DFT results

[r²SCAN] CaZn13 (space group Fm-3c): D(EF) = 0.15 per eV per atom
[r²SCAN] NiPtP (space group P2₁/m, #11): D(EF) = 0.33 per eV per atom
[r²SCAN] TaNb4V (space group P-3m1): D(EF) = 1.02 per eV per atom
[r2SCAN+rVV10] FePd₂Te₆ (space group C2/m, #12): D(EF) = 0.50 per eV per atom
[r2SCAN+U] NiPt2O6 (space group P-31m): D(EF) = 0.32 per eV per atom
[r²SCAN] Y₅Ir₄In (space group P4/mmm, #123): D(EF) = 0.36 per eV per atom
[r²SCAN] Sc₆MnGa₅ (space group Immm, #71): D(EF) = 0.67 per eV per atom
[r²SCAN] CrRh5Ir2 (space group I4/mmm): D(EF) = 0.95 per eV per atom
[r²SCAN] Sc₂CoPtGa₄ (space group Amm2, #38): D(EF) = 0.51 per eV per atom
[r²SCAN] Sr₂CuAu₃Ga₄ (space group P-4m2, #115): D(EF) = 0.43 per eV per atom
[r²SCAN] Ti4GaSi (space group P4/mcc): D(EF) = 0.72 per eV per atom
[r²SCAN] Ta₃Mo₅ (space group Immm, #71): D(EF) = 0.45 per eV per atom
[r²SCAN] CaTiRh (space group P4/nmm, #129): D(EF) = 1.20 per eV per atom
[r²SCAN] Ba2MgPt4Sb3 (space group P-4m2): D(EF) = 0.44 per eV per atom
[r²SCAN] ordered Hf₀.₅Zr₀.₅Sn₂ (space group Amm2, #38): D(EF) = 0.29 per eV per atom
[r²SCAN] Ca₂Pd₂Cu (space group C2/c, #15): D(EF) = 0.30 per eV per atom